half-Heusler LiMgSb (F-43m) by r²SCAN+rVV10 → rigidity modulus 10 GPa, Young's modulus 28 GPa
orthorhombic lithium indium telluride (Pna21, no. 33) by r2SCAN → rigidity modulus 11 GPa, Young's modulus 30 GPa
orthorhombic Ti2PtZnLi2O8 (P212121, no. 19) by r2SCAN → rigidity modulus 57 GPa, Young's modulus 149 GPa
hexagonal zinc scandium gallium oxide Zn2ScGaO5 (P63/mmc, no. 194) by r2SCAN → rigidity modulus 61 GPa, Young's modulus 165 GPa
orthorhombic yttrium molybdate (Pbcn, no. 60) by PBEsol → rigidity modulus 17 GPa, Young's modulus 44 GPa
Co2TaSbO6 (R3) by r²SCAN+U+rVV10 → rigidity modulus 43 GPa, Young's modulus 117 GPa
monoclinic lithium tantalum oxide LiTa3O8 (P21/c, no. 14) by r2SCAN → rigidity modulus 71 GPa, Young's modulus 178 GPa
monoclinic copper(II) gallate (P21/m, no. 11) by r²SCAN+U+rVV10 → rigidity modulus 69 GPa, Young's modulus 182 GPa
rhombohedral tungsten molybdenum carbide WMo2C3 (R32, no. 155) by r2SCAN → rigidity modulus 269 GPa, Young's modulus 652 GPa
trigonal thallium cadmium oxide Tl2CdO2 (P-3m1, no. 164) by r2SCAN → rigidity modulus 17 GPa, Young's modulus 44 GPa
cubic Lu-Ir-Ga compound Lu6Ir7Ga16 (Fm-3m, no. 225) by r2SCAN → rigidity modulus 48 GPa, Young's modulus 130 GPa
tetragonal Nb4Zr4Si8Sb4Se3S (P4mm, no. 99) by r2SCAN → rigidity modulus 91 GPa, Young's modulus 219 GPa
monoclinic Hf-Au-Sn compound Hf3Au4Sn4 (Cm, no. 8) by r2SCAN → rigidity modulus 43 GPa, Young's modulus 113 GPa
trigonal Pt-Cu compound Pt2Cu (P-3m1, no. 164) by r²SCAN+D4 → rigidity modulus 79 GPa, Young's modulus 213 GPa
CuHf2Ge2Se6 (Pmn21) by r²SCAN+D4 → rigidity modulus 19 GPa, Young's modulus 49 GPa
tetragonal yttrium silicide Y3Si2 (P4/mbm, no. 127) by r2SCAN → rigidity modulus 57 GPa, Young's modulus 138 GPa
BaLa2NiO5 (I4/mcm) by r2SCAN → rigidity modulus 46 GPa, Young's modulus 123 GPa
Sr2Pt(OH)2S2 (C2/m) by r2SCAN → rigidity modulus 22 GPa, Young's modulus 58 GPa
tetragonal AlGeSe4 (I-42m, no. 121) by r²SCAN+rVV10 → rigidity modulus 13 GPa, Young's modulus 34 GPa
monoclinic Ti2CeLaBa2N6 (P21, no. 4) by r2SCAN → rigidity modulus 41 GPa, Young's modulus 107 GPa
tetragonal Zn4TeSeS2 (I-4, no. 82) by r2SCAN → rigidity modulus 31 GPa, Young's modulus 81 GPa
trigonal YCa2B2N4Cl (P-3m1, no. 164) by r2SCAN → rigidity modulus 30 GPa, Young's modulus 79 GPa
monoclinic NbTeI3 (P2/c, no. 13) by r²SCAN+rVV10 → rigidity modulus 6 GPa, Young's modulus 16 GPa
cubic magnesium zirconium nitride MgZrN2 (Fd-3m, no. 227) by r2SCAN → rigidity modulus 132 GPa, Young's modulus 322 GPa